Simulation summary

ScTa₅ in Cmmm was studied in PET-MAD-S 1.6 (machine-learned potential), where its bulk modulus equals 132 GPa. Within GGA-PBEsol, Ta₂TiNi₆Al₃ in Immm is found to have a bulk modulus of 197 GPa. Mn₆Mo₂W in Fmmm was studied in SevenNet-l3i5 (machine-learned potential), where its bulk modulus equals 129 GPa. TaRhAu₂ in P4/mmm was studied in GGA-PBEsol, where its bulk modulus equals 230 GPa. Nb2Se5 in C2/c was studied in GGA-PBEsol, where its bulk modulus equals 47 GPa. Fe4PtNi in Cmmm was studied in r²SCAN, where its bulk modulus equals 186 GPa. Within rVV10, SrCaBi4O8 in Cm is found to have a bulk modulus of 34 GPa. Within GGA-PBEsol, ScAsS3Se in P1 is found to have a bulk modulus of 26 GPa.